{"compound": "tetragonal TiRh2Al3", "space_group": "P4/mmm", "system": "biaxial ε∥ = -0.75%, (001) plane", "method": "r²SCAN", "strain perpendicular to the (001) plane [%]": 1.065}
{"compound": "tetragonal ordered Ge0.25Si0.75", "space_group": "P-4m2", "system": "biaxial ε∥ = -0.75%, (001) plane", "method": "r²SCAN", "strain perpendicular to the (001) plane [%]": 0.547}
{"compound": "tetragonal Al3P2As", "space_group": "I-4m2", "system": "biaxial ε∥ = +1.5%, (001) plane", "method": "r²SCAN", "strain perpendicular to the (001) plane [%]": -1.480}
{"compound": "L10 MnPd", "system": "biaxial ε∥ = +1%, (001) plane", "method": "r²SCAN", "strain perpendicular to the (001) plane [%]": -1.393}
{"compound": "In2NAs", "space_group": "P-4m2", "system": "-2.4% biaxial strain in the (001) plane", "method": "r²SCAN", "strain perpendicular to the (001) plane [%]": 3.179}
{"compound": "ScTiZr6Cu4", "space_group": "I4mm", "system": "+1.2% biaxial strain in the (001) plane", "method": "r²SCAN", "strain perpendicular to the (001) plane [%]": -1.372}
{"compound": "tetragonal NbPd4", "space_group": "I4/m", "system": "biaxial ε∥ = -1.5%, (001) plane", "method": "r²SCAN", "strain perpendicular to the (001) plane [%]": 2.033}
{"compound": "tetragonal Nb5In", "space_group": "P4/mmm", "system": "biaxial ε∥ = +3.6%, (001) plane", "method": "r²SCAN", "strain perpendicular to the (001) plane [%]": -3.195}
{"compound": "tetragonal zinc tin phosphide", "space_group": "P-4m2", "system": "biaxial ε∥ = +1%, (001) plane", "method": "r²SCAN", "strain perpendicular to the (001) plane [%]": -0.998}
{"compound": "D1a MoNi4", "system": "biaxial ε∥ = +3%, (001) plane", "method": "r²SCAN", "strain perpendicular to the (001) plane [%]": -3.842}
{"compound": "tetragonal MgZn2O3", "space_group": "I4/mmm", "system": "biaxial ε∥ = +0.75%, (001) plane", "method": "r²SCAN", "strain perpendicular to the (001) plane [%]": -0.715}
{"compound": "tetragonal CZTS", "space_group": "I-4", "system": "biaxial ε∥ = -2.4%, (001) plane", "method": "r²SCAN", "strain perpendicular to the (001) plane [%]": 2.954}
{"compound": "tetragonal Ga2PN", "space_group": "P4/mmm", "system": "biaxial ε∥ = +2.4%, (001) plane", "method": "r²SCAN", "strain perpendicular to the (001) plane [%]": -1.413}
{"compound": "InGaN2", "space_group": "I-42d", "system": "+1% biaxial strain in the (001) plane", "method": "r²SCAN", "strain perpendicular to the (001) plane [%]": -1.280}
{"compound": "tetragonal ordered YSc0.5In0.5N2", "space_group": "P4/mmm", "system": "biaxial ε∥ = -0.5%, (001) plane", "method": "r²SCAN", "strain perpendicular to the (001) plane [%]": 0.300}
{"compound": "tetragonal ZrTiSi", "space_group": "I4/mmm", "system": "biaxial ε∥ = +2.4%, (001) plane", "method": "r²SCAN", "strain perpendicular to the (001) plane [%]": -1.276}
{"compound": "tetragonal Ti3Mn2Fe", "space_group": "P4/mmm", "system": "biaxial ε∥ = -1.5%, (001) plane", "method": "GGA-PBEsol", "strain perpendicular to the (001) plane [%]": 0.895}
{"compound": "Mg5S4Te", "space_group": "I-4m2", "system": "+1.5% biaxial strain in the (001) plane", "method": "HSE", "strain perpendicular to the (001) plane [%]": -2.292}
{"compound": "tetragonal ordered PbS0.25Se0.5Te0.25", "space_group": "P4/mmm", "system": "biaxial ε∥ = +1%, (001) plane", "method": "r²SCAN", "strain perpendicular to the (001) plane [%]": -0.167}
{"compound": "tetragonal Ti4Cr", "space_group": "I4/m", "system": "biaxial ε∥ = -3%, (001) plane", "method": "GGA-PBEsol", "strain perpendicular to the (001) plane [%]": 2.479}
{"compound": "tetragonal LaNiO2", "space_group": "P4/mmm", "system": "biaxial ε∥ = -1.6%, (001) plane", "method": "GGA-PBEsol", "strain perpendicular to the (001) plane [%]": 1.129}
{"compound": "tetragonal ScZr2MgN", "space_group": "P4/mmm", "system": "biaxial ε∥ = +0.8%, (001) plane", "method": "r²SCAN", "strain perpendicular to the (001) plane [%]": -0.486}
{"compound": "tetragonal ordered Ag2AuTa0.5Nb0.5S4", "space_group": "P-4m2", "system": "biaxial ε∥ = -1%, (001) plane", "method": "HSE", "strain perpendicular to the (001) plane [%]": 0.320}
{"compound": "tetragonal Ga6P2As3Sb", "space_group": "P-4m2", "system": "biaxial ε∥ = +2%, (001) plane", "method": "HSE", "strain perpendicular to the (001) plane [%]": -1.725}
{"compound": "InAl2NAs2", "space_group": "I-4m2", "system": "+3% biaxial strain in the (001) plane", "method": "r²SCAN", "strain perpendicular to the (001) plane [%]": -3.715}
{"compound": "tetragonal Ga2AlP3", "space_group": "I-4m2", "system": "biaxial ε∥ = -0.75%, (001) plane", "method": "r²SCAN", "strain perpendicular to the (001) plane [%]": 0.686}
{"compound": "TiIrRhIn", "space_group": "I-4m2", "system": "+0.5% biaxial strain in the (001) plane", "method": "r²SCAN", "strain perpendicular to the (001) plane [%]": -0.523}
{"compound": "GeS2", "space_group": "I-42d", "system": "+1.5% biaxial strain in the (001) plane", "method": "HSE", "strain perpendicular to the (001) plane [%]": -1.508}
{"compound": "tetragonal Bi2OS2", "space_group": "P4/nmm", "system": "biaxial ε∥ = +2%, (001) plane", "method": "HSE06+D3", "strain perpendicular to the (001) plane [%]": -1.558}
{"compound": "tetragonal ordered Mg0.5Zn0.5S0.5Se0.5", "space_group": "P-4m2", "system": "biaxial ε∥ = +3%, (001) plane", "method": "r²SCAN", "strain perpendicular to the (001) plane [%]": -3.949}
{"compound": "chalcopyrite zinc germanium phosphide", "system": "biaxial ε∥ = -0.5%, (001) plane", "method": "r²SCAN", "strain perpendicular to the (001) plane [%]": 0.439}
{"compound": "PbCdSn2Sb4", "space_group": "I-4", "system": "+0.8% biaxial strain in the (001) plane", "method": "r²SCAN", "strain perpendicular to the (001) plane [%]": -1.261}